| formula | space group | functional | result |
|---|---|---|---|
| Sn2Si3Ge5 | R3m | PET-OMat-S (machine-learned potential) | formation energy 0.08 eV/atom |
| Fe2LaSrO6 | R32 | PBEsol | density of states N(E) averaged over approximately EF ± 0.2 eV 0.348 states/eV per atom; spin polarization near the Fermi level -51.50 %; max. atomic spin moment ms 2.689 μB |